Simulation summary

We ran r2SCAN+U on FeAu3O6 (space group C2/m) and found that its formation energy from the elements is -0.61 eV atom⁻¹.
When BiScSe3 (space group P2_1/m) is calculated with r2SCAN+rVV10, the mean Bi on-site force constant is 97 N/m, the mean Sc on-site force constant is 109 N/m and the mean Se on-site force constant is 90 N/m.
We ran r²SCAN on Na2Mg2RuH8 (space group Pbam) and found that its ε_∞ is 3.58, its ε_0 − ε_∞ is 6.57, its refraction index is 1.89, its optical birefringence is 0.167, its reflectance in the transparent region below the gap is 0.095 and its electronic polarizability volume is 15.0 Å³ per formula unit.
We ran r²SCAN on Cu3Au-type NiPt3 and found that its α_V/3 at 1000 K is 12.3 10⁻⁶/K and its α_V/3 at 1300 K is 12.5 10⁻⁶/K.
When Ag7CuF12 (space group R-3) is calculated with r²SCAN (remark: has imaginary modes; may be too low, without LO-TO splitting), the largest phonon frequency in the Brillouin zone is 439 cm⁻¹.
When the XPS C 1s signal of divanadium carbide (V2C) (space group Pbcn) (reference: graphite, in space group 194) is calculated with r²SCAN, the binding energy relative to the Fermi level is 281.97 eV, the core-level shift is -2.43 eV, the ΔBE (initial-state contribution) is -1.28 eV and the final-state contribution to the core-level shift is -1.15 eV.
We ran r2SCAN+rVV10 on CuTeSeCl (space group P2_1/c) and found that its Cu a-axis RMS displacement at 298 K is 0.119 Å, its b-axis RMS displacement of Cu at 298 K is 0.146 Å, its rms displacement of Cu along c at 298 K is 0.158 Å, its Te a-axis RMS displacement at 298 K is 0.116 Å, its b-axis RMS displacement of Te at 298 K is 0.128 Å and its rms displacement of Te along c at 298 K is 0.130 Å.
When Co4SnS8 (space group F-43m) is calculated with HSE, the ε_∞ is 9.71, the refraction index is 3.12, the optical birefringence is 0.000, the reflectance in the transparent region below the gap is 0.264 and the electronic polarizability volume is 41.0 Å³ per formula unit.
When Bi2OSe2 (space group Cmc21) is calculated with r2SCAN+rVV10 and r2SCAN, the elastic stiffness constant C44 is 22.0 GPa, the elastic stiffness constant C55 is 25.4 GPa and the elastic stiffness constant C66 is 31.4 GPa.
When HgGa4As4Se (space group R3m) is calculated with r2SCAN+rVV10 (remark: without LO-TO splitting), the highest phonon wavenumber at q = 0 (without LO–TO splitting) is 277 cm⁻¹.
When Bi2Se3 (space group P21/m) (at 300 K) is calculated with r2SCAN+rVV10, the lattice thermal conductivity along the a axis is 0.82 W/m·K, the lattice thermal conductivity along the b axis is 2.2 W/m·K and the lattice part of the thermal conductivity along c is 1.2 W/m·K. Experimentally, Bi2Se3 (R-3m) has a thermal conductivity of 2.5 W/(m K) (in the basal plane, 300 K) and a thermal conductivity of 2.4 W/(m K) (298 K).
When Mg2SnGeP4 (space group I-4) (at 600 K) is calculated with r²SCAN, the lattice thermal conductivity along the a axis is 8.0 W/m·K, the lattice thermal conductivity along the b axis is 8.0 W/m·K and the lattice part of the thermal conductivity along c is 8.8 W/m·K.